Computed values

ErNi2As2 (space group I4/mmm, no. 139) / r²SCAN / average volume per atom: 15.6 Å^3/atom